Q: What does GGA-PBEsol give for Hf2V3N5 [R-3m]?
A: The density of states within about 0.2 eV of the Fermi level is 0.662 states/eV per atom.

Q: What does GGA-PBEsol give for Mo3Ru3Ge2Si [P-6]?
A: The density of states within about 0.2 eV of the Fermi level is 1.041 states/eV per atom.

Q: What does LDA+SOC give for TaZrCN [P3m1]?
A: The density of states within about 0.2 eV of the Fermi level is 0.694 states/eV per atom and the mean Fermi velocity is 2.988 10⁵ m/s.

Task: estimate the LDA result for RbMn2AsSe [I-4m2] (remark: not the ground state).
Answer: density of states within about 0.2 eV of the Fermi level 1.050 states/eV per atom, spin polarisation near the Fermi level -52.81 % and largest spin moment on one atom 3.558 μB

Q: What does GGA-PBE give for GaBNSb [R3m] (at 3 GPa)?
A: The density of states within about 0.2 eV of the Fermi level is 0.122 states/eV per atom.

Task: estimate the r²SCAN result for Sb2V2P3Cl3 [Pmm2].
Answer: density of states within about 0.2 eV of the Fermi level 0.435 states/eV per atom, spin polarisation near the Fermi level 64.48 % and largest spin moment on one atom 1.987 μB

Q: What does GGA-PBE give for Au3PdSn4 [P2/m] (+2% strain along [100], no Poisson relaxation)?
A: The density of states within about 0.2 eV of the Fermi level is 0.342 states/eV per atom, the energy relative to the unstrained cell is 3.517 meV/atom and the uniaxial stress, positive in tension is 2.460 GPa.

Q: What does rev-vdW-DF2 give for Sn3Ge2C [P3m1] (-1.2% (0001) biaxial strain)?
A: The density of states within about 0.2 eV of the Fermi level is 0.290 states/eV per atom, the energy relative to the unstrained cell is 3.212 meV/atom and the mean in-plane stress, positive in tension is -1.638 GPa.

Q: What does rev-vdW-DF2 give for Sn4P3 [R-3m]?
A: The density of states within about 0.2 eV of the Fermi level is 0.311 states/eV per atom.

Task: estimate the LDA result for KScNb2O6 [P4/mmm].
Answer: density of states within about 0.2 eV of the Fermi level 0.489 states/eV per atom

Task: estimate the GGA-PBE result for MgLi2 [Fd-3m] (+1% (001) biaxial strain).
Answer: density of states within about 0.2 eV of the Fermi level 0.531 states/eV per atom

Task: estimate the GGA-PBEsol result for Sr2FeVO6 [P4/mmm] (under 8 GPa pressure).
Answer: density of states within about 0.2 eV of the Fermi level 0.256 states/eV per atom, spin polarisation near the Fermi level -35.43 % and largest spin moment on one atom 2.504 μB

Q: What does LDA give for GeSi4C4Sn [P3m1] (+1.6% (11-20) biaxial strain)?
A: The density of states within about 0.2 eV of the Fermi level is 0.152 states/eV per atom.

Task: estimate the optB88-vdW result for HfSnP2I2 [Pm].
Answer: density of states within about 0.2 eV of the Fermi level 0.333 states/eV per atom

Task: estimate the GGA-PBEsol result for Sc3CoB2C2 [Imm2] (+1% biaxial strain in the (010) plane, other dimensions held).
Answer: density of states within about 0.2 eV of the Fermi level 0.650 states/eV per atom, energy relative to the unstrained cell 2.412 meV/atom and mean in-plane stress, positive in tension 3.409 GPa

Task: estimate the LDA result for HfNbN2 [P-6m2].
Answer: density of states within about 0.2 eV of the Fermi level 0.497 states/eV per atom and mean Fermi velocity 5.409 10⁵ m/s

Q: What does GGA-PBEsol give for BeCe2As2Te [P-6m2] (under 6 GPa pressure) (remark: doubtful)?
A: The density of states within about 0.2 eV of the Fermi level is 2.011 states/eV per atom and the spin polarisation near the Fermi level is 83.97 %.

Task: estimate the GGA-PBE result for FeCoPtNi [Pmmm] (-2% (001) biaxial strain).
Answer: density of states within about 0.2 eV of the Fermi level 0.681 states/eV per atom, mean Fermi velocity 3.825 10⁵ m/s, spin polarisation near the Fermi level -39.77 %, largest spin moment on one atom 2.871 μB, energy relative to the unstrained cell 10.76 meV/atom and mean in-plane stress, positive in tension -6.903 GPa

Q: What does GGA-PBEsol give for a two-dimensional structure of GeSnTe4 (remark: doubtful)?
A: The density of states within about 0.2 eV of the Fermi level is 0.557 states/eV per atom.

Task: estimate the AM05 result for Au4InAg [R3] (-1% (0001) biaxial strain).
Answer: density of states within about 0.2 eV of the Fermi level 0.284 states/eV per atom

Task: estimate the GGA-PBE result for WN [P-6m2] (keeping the TaN lattice).
Answer: density of states within about 0.2 eV of the Fermi level 0.556 states/eV per atom and mean Fermi velocity 6.508 10⁵ m/s

Task: estimate the PW91 result for TaNb2C3 [Immm] (uniaxially strained by -2.25% along [001]).
Answer: density of states within about 0.2 eV of the Fermi level 0.340 states/eV per atom

Q: What does AM05 give for Cu4SbAs [P4mm] (uniaxially strained by +1% along [100])?
A: The density of states within about 0.2 eV of the Fermi level is 0.307 states/eV per atom.

Task: estimate the GGA-PBEsol result for FePtNi6 [P4/mmm].
Answer: density of states within about 0.2 eV of the Fermi level 1.252 states/eV per atom, spin polarisation near the Fermi level -62.50 % and largest spin moment on one atom 2.796 μB